DFT results

crystal & space group & method & remark & result \\
\hline
NaYbNiH₄ & I4mm & DFT-r2SCAN & the magnetic order is undecided & maximum local magnetic moment 0.27 μB; magnetisation μ_0M 0.00 T; absolute value of the spin polarization at E_F 0.0 %; ferromagnetic stabilization energy relative to the lowest competing magnetic order -3 meV per magnetic atom \\
CrOBr₂ & C2/m & r2SCAN+rVV10 & the magnetic order is undecided & maximum local magnetic moment 2.05 μB; magnetisation μ_0M 0.00 T; ferromagnetic stabilization energy relative to the lowest competing magnetic order -1 meV per magnetic atom \\
Ta₆PtSn & Pm3̄ & DFT-r2SCAN & the magnetic order is undecided & maximum local magnetic moment 0.08 μB; magnetisation μ_0M 0.06 T; absolute value of the spin polarization at E_F 18 %; ferromagnetic stabilization energy relative to the lowest competing magnetic order 1 meV per magnetic atom \\
Ti₅CuAlC₃ & R3m & DFT-r2SCAN & - & maximum local magnetic moment 0.12 μB; magnetisation μ_0M 0.06 T; absolute value of the spin polarization at E_F 16 %; ferromagnetic stabilization energy relative to the lowest competing magnetic order 5 meV per magnetic atom \\
GdMn₂H₆ & F4̄3m & DFT-r2SCAN & - & maximum local magnetic moment 6.89 μB; magnetisation μ_0M 0.00 T; ferromagnetic stabilization energy relative to the lowest competing magnetic order -17 meV per magnetic atom \\
LiNi₂FeO₆ & R3̄ & r2SCAN+U & the magnetic order is undecided & maximum local magnetic moment 3.99 μB; magnetisation μ_0M 0.00 T; ferromagnetic stabilization energy relative to the lowest competing magnetic order 0.0 meV per magnetic atom \\
Ba2Mg3MnSb4 & P3m1 & r2SCAN+rVV10 & - & maximum local magnetic moment 4.39 μB; magnetisation μ_0M 0.00 T; ferromagnetic stabilization energy relative to the lowest competing magnetic order -43 meV per magnetic atom \\
PbCr₂Se₄ & P2/m & DFT-r2SCAN & - & maximum local magnetic moment 2.99 μB; magnetisation μ_0M 0.41 T; absolute value of the spin polarization at E_F 80 %; ferromagnetic stabilization energy relative to the lowest competing magnetic order 6 meV per magnetic atom \\
SmMn₃Sb₃ & Cmcm & DFT-r2SCAN & 4f moments left out & maximum local magnetic moment 4.22 μB; magnetisation μ_0M 0.00 T; ferromagnetic stabilization energy relative to the lowest competing magnetic order -92 meV per magnetic atom \\
Y₃Rh & Pnma & DFT-r2SCAN & - & maximum local magnetic moment 0.05 μB; magnetisation μ_0M 0.06 T; absolute value of the spin polarization at E_F 5 %; ferromagnetic stabilization energy relative to the lowest competing magnetic order 8 meV per magnetic atom \\
YbNiN & P4₂/mmc & DFT-r2SCAN & the magnetic order is undecided & maximum local magnetic moment 0.13 μB; magnetisation μ_0M 0.00 T; absolute value of the spin polarization at E_F 29 %; ferromagnetic stabilization energy relative to the lowest competing magnetic order 0.0 meV per magnetic atom \\
Ta₂HSe₄ & R3m & DFT-r2SCAN & the magnetic order is undecided & maximum local magnetic moment 0.38 μB; magnetisation μ_0M 0.06 T; absolute value of the spin polarization at E_F 39 %; ferromagnetic stabilization energy relative to the lowest competing magnetic order 0.0 meV per magnetic atom \\
Sr₁₀As₉ & R3̄m & r2SCAN+rVV10 & the magnetic order is undecided & maximum local magnetic moment 0.21 μB; magnetisation μ_0M 0.02 T; absolute value of the spin polarization at E_F 56 %; ferromagnetic stabilization energy relative to the lowest competing magnetic order 0.1 meV per magnetic atom \\
Li₄MnZr₂Cl₁₂ & Cmmm & r2SCAN+rVV10 & the magnetic order is undecided & maximum local magnetic moment 4.42 μB; magnetisation μ_0M 0.14 T; ferromagnetic stabilization energy relative to the lowest competing magnetic order 0.0 meV per magnetic atom \\
Ba₂EuS₇ & C2 & DFT-r2SCAN & the magnetic order is undecided & maximum local magnetic moment 6.77 μB; magnetisation μ_0M 0.31 T; absolute value of the spin polarization at E_F 91 %; ferromagnetic stabilization energy relative to the lowest competing magnetic order 2 meV per magnetic atom \\
Ti₅CuSb₂ & I4/mcm & DFT-r2SCAN & the magnetic order is undecided & maximum local magnetic moment 0.11 μB; magnetisation μ_0M 0.04 T; absolute value of the spin polarization at E_F 17 %; ferromagnetic stabilization energy relative to the lowest competing magnetic order 0.0 meV per magnetic atom \\